Simulation summary

Rh on Si's site paired with one Si vacancy in RhSi in Pnma was studied in r²SCAN (remark: this method missed its lab check on diffusion in compounds), where its defect formation energy (effective), E_f^eff, for the on-stoichiometry crystal at 300 °C equals 4.87 eV.
Within GGA-PBEsol, the Σ13 (431)[-111] symmetric tilt grain boundary in rock-salt MgO (remark: not checked against measurements) is found to have a GB energy of 2.295 J/m2.
Within r2SCAN+rVV10, the etch step *CuF + *F → CuF2(g) (the Cu is an adatom, and takes F from the terrace) on Cu(100) with 1.0 F per nm² on its terrace (1.01 nm² cell) is found to have a zero-point correction to the activation barrier of -0.02 eV.
The etch step (*Ge)(*GeH)(*Si)SiF + HF(g) → (*Ge)(*GeH)SiF2 + *SiH (HF breaking the Si-Si back bond) on Si0.5Ge0.5(100)-(2×1), with one H on each dimer atom (at the Si that starts bonded to F at 1.61, Si at 2.36, Ge at 2.40 and Ge at 2.46 Å, whose 2.36 Å bond breaks, 1.22 nm² cell) was studied in r2SCAN+rVV10 (remark: its k-points omit Γ, so the gap may be too wide; one random arrangement of the alloy), where its slab HOMO energy vs. vacuum before the reaction step equals -5.23 eV and its lowest unoccupied level of the slab relative to the vacuum level before reaction equals -3.60 eV.
Within r²SCAN, an O atom (bonded to 2 In and 2 Zn; 3.59 Å from the defect) at interstitial H (charge -1; as H on metal; nearest metals Zn at 1.8 Å, In at 1.9 Å, Zn at 2.8 Å, Ga at 3.0 Å and Zn at 3.2 Å) in amorphous In-Ga-Zn-O (In:Ga:Zn = 1:2:1) (remark: such values missed their lab check; a learned potential made the glass; usually not the lowest form at this charge; includes a lasting rearrangement of the glass) is found to have a ¹⁷O NMR quadrupolar coupling parameter C_Q of -1.70 MHz and a η (EFG) of 0.70.
Hf0.5Zr0.5O2 (polar orthorhombic, No. 29) doped with Y on 3.12% of cation sites and H on 1.56% of anion sites (zero stress, one Zr16Hf15YO63H special quasirandom structure (SQS)) was studied in GGA-PBEsol (remark: not checked against measurements), where its VRH bulk modulus equals 212 GPa and its VRH shear modulus equals 105 GPa.
Within a mean-field microkinetic model on rev-vdW-DF2 (worse than guessing on published processes), thermal ALD of WSi2 on Si-terminated tetragonal WSi2(112) from WO2Cl2, then SiH4, then H2 (doses: 10 Pa for 2 s then 100 Pa for 10 s then 100 Pa for 10 s, with 5 s purges) (remark: this model missed its lab check; some by-products' volatility is assumed; saturation is unsure, as dense layers rebuild the surface; no growth of WSi2, with solid SiO2 favoured; that may be false, as this functional puts deposition too far uphill; not yet steady) is found to have a net per-cycle Si growth at 100 °C of 0.00 atoms/nm², a net per-cycle W growth at 100 °C of 0.031 atoms/nm², a net per-cycle Si growth at 200 °C of 0.015 atoms/nm² and a net per-cycle W growth at 200 °C of 0.0073 atoms/nm².
Within DFT-LDA, orthorhombic Pca2₁ HfO2 ((011)-oriented layer strained biaxially by +1%, whole-crystal polarization flip in which oxygen goes through the planes of metal atoms, by way of Pbcm) (remark: not checked against measurements) is found to have a transition-state energy for polarization switching, relative to the initial polar state of 167.8 meV per formula unit and a P_s along c (ΔP/2) of 68.3 μC/cm2.
An In atom (bonded to 5 O; 3.04 Å from the defect) at an O vacancy (charge 0; the missing O was bonded to 3 In and 1 Ga; nearest metals In at 2.2 Å, Ga at 2.2 Å, In at 2.4 Å, In at 2.8 Å and In at 3.0 Å) in amorphous InGaZnO4 of low density (5.53 g/cm³) was studied in r²SCAN (remark: not checked against measurements; a learned potential made the glass; with the core hole its sign may differ), where its initial-state ΔBE(In 1s) vs. the In mean in the defect-free film equals -0.02 eV and its defect-induced initial-state shift in the In 1s binding energy of the same atom equals 0.26 eV.
W self-diffusion in bulk bcc W was studied in GGA-PBEsol (remark: the same calculation in r2SCAN missed its lab check), where its vacancy formation energy of W equals 3.39 eV and its tungsten self-interstitial formation energy equals 10.66 eV.
a single interstitial Mo atom in a-Si4O5N2 (net charge +1, mean of the cells) was studied in r²SCAN (remark: a learned potential made the glass), where its QTAIM charge of Mo at the start of migration equals 1.19 e, its M_tot at the migration IS equals 3 μB, its nearest-neighbor distance of Mo in the initial state of migration equals 1.98 Å and its strain energy of the glass in the initial state of migration equals 3.60 eV.
The Cd_Si defect in 4H-silicon carbide in P6_3mc, No. 186 (at a hexagonal (h) Si lattice site, total spin moment 1 μB in the -1 charge state and 0 μB in the -2 charge state) was studied in DD-r2SCAN (remark: such values missed their lab check), where its emission bandwidth at 0 K for electron capture by a center of charge -1 equals 0.39 eV and its emission linewidth at 0 K for hole capture by the -2 charge state equals 0.35 eV.
the gas-phase dissociation ZnEt(OEt) → Zn(OEt) + C2H5 was studied in PBE0-D3(BJ)//ωB97X-D3(BJ) (remark: not checked against measurements), where its energy required to break the bond at T = 0 K equals 2.83 eV.
the Be + Os system (two neutral atoms in free space) (classical trajectories on the repulsive branch of the lowest potential curve found, at the stated c.m. energy) was studied in scalar-relativistic CCSD(T) (remark: not checked against measurements), where its momentum-transfer cross section at 100 eV equals 2.35 Å², its momentum-transfer cross section at 300 eV equals 1.33 Å², its momentum-transfer cross section at 1000 eV equals 0.629 Å² and its momentum-transfer cross section at 3000 eV equals 0.279 Å².
Within ωB97M-V//ωB97X-D3(BJ), gaseous VO (name: vanadium monoxide) is found to have a cation relaxation energy (E_relaxed − E_neutral geometry) of -0.06 eV and a ΔE_relax (anion, neutral geometry → anion geometry) of -0.02 eV.
Within harmonic transition-state theory on RPBE//rev-vdW-DF2, *Al(CH3)3Cl → *Al(CH3)3 + *Cl on the Al/Rh-terminated RhAl(110) facet is found to have a log10 of the reverse rate constant in s⁻¹ at 300 °C, per site at unit coverages of 6.3.
the loss of one Br atom from adsorbed MoO2Br2 to the Mo(110) surface, leaving MoO2Br* and Br*, at a zinc precoverage of 14.3 atoms per nm² (slab cell with a surface area of 1.12 nm²) was studied in r2SCAN+rVV10//rev-vdW-DF2 (remark: the same calculation in rev-vdW-DF2 missed its lab check on clean surfaces' barriers; the barrier may be far too high, as the path may not begin at the reactant's lowest pose; DFT didn't follow the whole path; it binds differently on the clean surface), where its transition-state energy relative to that on the clean surface, both referenced to the gas phase equals 4.41 eV.
Si–O scission in Si(OH)3-OH by HF(aq) (no further explicit waters, etchant at 1 mol/L, associative path) was studied in ωB97M-V/SMD//B3LYP-D4 (remark: this method missed its lab check), where its effective activation Gibbs energy at 25 °C (maximum rise above the lowest preceding minimum, reactants included) equals 94.2 kJ mol⁻¹, its log10 of the per-bond transition state theory rate in s⁻¹ at 25 °C in 1 M etchant equals -3.7 and its log_10 of the per-bond second-order Eyring rate constant (M⁻¹ s⁻¹) at 25 °C in the dilute limit equals -3.7.
Within rev-vdW-DF2, a SnSe2 bilayer with antiparallel layers shifting laterally from AbC AcB to AbC BaC stacking order (biaxial strain ε = -4%, site order: bottom to top, uppercase = anion) (remark: not checked against measurements; sensitive to the choice of valence shells) is found to have a shear domain wall energy (Frenkel-Kontorova model) of 0.753 eV/nm, an energy per unit length of a tensile strain soliton (FK model) of 1.278 eV/nm and a FK-model width of a tensile domain boundary of 6.16 nm.
An O atom (bonded to 3 In and 1 Zn; 3.78 Å from the defect) at an O vacancy (charge 0; the missing O was bonded to 2 In, 1 Ga and 1 Zn; nearest metals In at 1.5 Å, In at 1.7 Å, Ga at 2.3 Å, Zn at 2.9 Å and Ga at 3.4 Å) in amorphous In-Ga-Zn-O (In:Ga:Zn = 3:1:2) was studied in HSE06 on r2SCAN geometries (remark: such values missed their lab check; a learned potential made the glass; includes a lasting rearrangement of the glass), where its ¹⁷O NMR quadrupolar coupling parameter C_Q equals -1.96 MHz.
a single interstitial Cu atom in a-TiO2 (in the +2 charge state, mean over the most stable site of each cell) was studied in r²SCAN (remark: this method missed its lab check; a learned potential made the glass), where its minimum interatomic distance to Cu equals 1.89 Å.
the gas-phase reaction GaCl2(OMe) → GaCl(OMe) + Cl was studied in PBE0-D3(BJ), where its Ga-L bond length in the reactant (L = leaving ligand, bound through Cl) equals 2.115 Å, its summed Wiberg-Mayer bond order to the departing ligand equals 0.97, its relaxed force constant of the cleaved bond, before cleavage equals 253 N/m, its net Bader charge on the leaving group in the reactant equals -0.56 e and its electronic dissociation energy to unrelaxed fragments equals 414 kJ mol⁻¹.
Within r2SCAN-D4//ωB97X-D3(BJ), the gas-phase dissociation (CH2SiCl2)2 → C2H3Cl4Si2 (SMILES Cl[Si]1(Cl)[CH][Si](Cl)(Cl)C1) + H (parent molecule: 1,1,3,3-tetrachloro-1,3-disilacyclobutane) (remark: not checked against measurements) is found to have an energy required to break the bond at T = 0 K of 4.04 eV.
Within optB88-vdW//rev-vdW-DF2, the decomposition of surface-bound CF3CO to surface-bound CF2CO and fluorine adatom on Ir(211) (remark: not checked against measurements) is found to have a reaction energy for separately adsorbed reactants and products of -0.12 eV.